Simulation summary

crystal  space group  theory  net magnetization [μ_B/atom]
TaMo2O6  P42nm  r2SCAN+U  0.0